Computed values

crystal  symmetry  theory  minimum center-to-center spacing of two waveguides at a wavelength of 633 nm [nm]
Bi2MoO6  Pca21  MPB, on r2SCAN with the gap of HSE06  726
Bi4Au2O9  P-421c  MPB, on r2SCAN with the gap of HSE06  656
ordered LiTa$_{0.5}$Nb$_{0.5}$O$_2$  #51  MPB, on r2SCAN+rVV10 with the gap of HSE06  499
beta-NNbO  -  MPB, on r2SCAN+rVV10 with the gap of HSE06  507
orthorhombic AgNbO$_3$  #57  MPB, on r2SCAN+rVV10 with the gap of HSE06  733
AlSbTeZn  #29  MPB, on r2SCAN with the gap of HSE06  487
BaLaN$_3$Nb$_2$O$_3$  #26  MPB, on r2SCAN with the gap of HSE06  614